{"compound": "Pt2Bi3Sb", "space_group": "R-3", "system": "(0001) surface, 11.9 Å film", "method": "r²SCAN", "remark": "doubtful: it includes the strain energy of another functional's geometry", "surface energy [J/m²]": 1.02}
{"compound": "Al2B2N3P", "space_group": "Cm", "system": "(010) surface, 5.4 Å film", "method": "PBE", "surface energy [J/m²]": 1.11}
{"compound": "niggliite (SnPt)", "system": "(11-20) slab, 6.2 Å thick film", "method": "revPBE", "remark": "doubtful: it includes the strain energy of another functional's geometry", "surface energy [J/m²]": 0.93}
{"compound": "Cu5Mn (0 0 1)", "space_group": "No. 10", "system": "6.3 Å thick film", "method": "SevenNet-0 (machine-learned potential)", "surface energy [J/m²]": 1.07}
{"compound": "ordered In0.6Al0.4P (11-20)", "space_group": "No. 160", "system": "8.2 Å thick film", "method": "PET-MAD-S 1.6 (machine-learned potential)", "surface energy [J/m²]": 0.76}
{"compound": "NiCoSi4 (1 0 0)", "space_group": "No. 12", "system": "18.5 Å thick film", "method": "PBEsol", "surface energy [J/m²]": 1.50}
{"compound": "MgCaO4 (0 0 1)", "space_group": "No. 14", "system": "7.7 Å thick film", "method": "LDA", "remark": "doubtful: it includes the strain energy of another functional's geometry", "surface energy [J/m²]": 0.87}
{"compound": "Mo", "space_group": "Im-3m", "system": "(111) surface, 7.2 Å film", "method": "SCAN", "remark": "doubtful: it includes the strain energy of another functional's geometry", "surface energy [J/m²]": 3.31, "expt.": "Mo (Im-3m): mean surface energy 1.96 J/m² (at melting point)"}
{"compound": "tetragonal cesium superoxide (0 0 1)", "system": "7.1 Å thick film", "method": "MACE-MPA-0 (machine-learned potential)", "surface energy [J/m²]": 0.17}
{"compound": "orthorhombic ditungsten carbide (0 1 0)", "system": "6.0 Å thick film", "method": "PET-OMAD-S (machine-learned potential)", "surface energy [J/m²]": 3.46}
{"compound": "InLi3 (1 1 0)", "space_group": "No. 225", "system": "9.4 Å thick film", "method": "PBE", "surface energy [J/m²]": 0.64}
{"compound": "silver sulfide (Ag2S)", "space_group": "No. 63", "system": "(0 1 0) slab, 11.1 Å thick film", "method": "PET-OMat-S (machine-learned potential)", "surface energy [J/m²]": 0.12}
{"compound": "Ruddlesden-Popper Ba2ZrO4", "space_group": "I4/mmm", "system": "(001) surface, 6.7 Å film", "method": "vdW-DF-cx", "remark": "doubtful: it includes the strain energy of another functional's geometry", "surface energy [J/m²]": 0.80}
{"compound": "TiNbGe2", "space_group": "Cmmm", "system": "(100) surface, 7.2 Å film", "method": "PBEsol", "surface energy [J/m²]": 1.97}
{"compound": "FeCo (1 0 0)", "space_group": "No. 65", "system": "5.6 Å thick film", "method": "PBEsol", "surface energy [J/m²]": 2.88}
{"compound": "ordered PdTe0.5S1.5 (0 0 1)", "space_group": "No. 4", "system": "12.4 Å thick film", "method": "PET-OMat-S (machine-learned potential)", "remark": "doubtful: the cells may differ in a second way, such as a distortion that only some of them made, so their differences needn't come from the stated change", "surface energy [J/m²]": -0.21}
{"compound": "TiNbRu2", "space_group": "Fm-3m", "system": "(110) surface, 6.6 Å film", "method": "PET-OMat-S (machine-learned potential)", "surface energy [J/m²]": 2.13}
{"compound": "Sn3Hg (0001)", "space_group": "No. 194", "system": "8.2 Å thick film", "method": "PBE", "remark": "doubtful: it includes the strain energy of another functional's geometry", "surface energy [J/m²]": 0.26}
{"compound": "gold (Au)", "system": "(1 1 1) slab, 7.1 Å thick film", "method": "MACE-MPA-0 (machine-learned potential)", "surface energy [J/m²]": 0.70, "expt.": "Au (Fm-3m): mean surface energy 1.37 J/m² (in ultra high vacuum or helium)"}
{"compound": "ScInN2", "space_group": "R-3m", "system": "(11-20) surface, 6.5 Å film", "method": "PBE", "remark": "doubtful: it includes the strain energy of another functional's geometry", "surface energy [J/m²]": 1.84}
{"compound": "titanium aluminide (TiAl)", "space_group": "No. 164", "system": "(10-10) slab, 10.2 Å thick film", "method": "EAM (force field)", "surface energy [J/m²]": 1.09}
{"compound": "magnesium germanium nitride (MgGeN2)", "space_group": "No. 156", "system": "(11-20) slab, 6.5 Å thick film", "method": "PBE", "surface energy [J/m²]": 1.09}
{"compound": "o-hafnium oxide (1 0 0)", "space_group": "No. 29", "system": "7.9 Å thick film", "method": "PBE", "surface energy [J/m²]": 1.14}
{"compound": "epsilon-FeSi", "space_group": "P213", "system": "(001) surface, 4.4 Å film", "method": "SevenNet-0 (machine-learned potential)", "surface energy [J/m²]": 1.92}
{"compound": "TiSiC2", "space_group": "P3m1", "system": "(11-20) surface, 4.9 Å film", "method": "PBEsol", "surface energy [J/m²]": 2.24}
{"compound": "VTa2C3 (0 0 1)", "space_group": "No. 71", "system": "14.0 Å thick film", "method": "PBE", "surface energy [J/m²]": 3.45}
{"compound": "InGa2Al2As5", "space_group": "Cm", "system": "(010) surface, 4.1 Å film", "method": "r²SCAN", "remark": "doubtful: it includes the strain energy of another functional's geometry", "surface energy [J/m²]": 0.58}
{"compound": "Sn2Pb3S2Se3 (11-20)", "space_group": "No. 166", "system": "6.4 Å thick film", "method": "PBE", "surface energy [J/m²]": 0.45}
{"compound": "Hg2Mg (1 1 0)", "space_group": "No. 139", "system": "10.8 Å thick film", "method": "SevenNet-0 (machine-learned potential)", "surface energy [J/m²]": 0.18}
{"compound": "W4Ti (0 0 1)", "space_group": "No. 12", "system": "8.2 Å thick film", "method": "PBE", "remark": "doubtful: it includes the strain energy of another functional's geometry", "surface energy [J/m²]": 3.73}
{"compound": "tin dioxide (SnO2)", "space_group": "No. 152", "system": "(0001) slab, 6.3 Å thick film", "method": "PBE+D3(BJ)", "remark": "doubtful: it includes the strain energy of another functional's geometry", "surface energy [J/m²]": 1.05}
{"compound": "Bi2NbVO8", "space_group": "I-4m2", "system": "(100) surface, 7.4 Å film", "method": "r²SCAN", "surface energy [J/m²]": 0.37}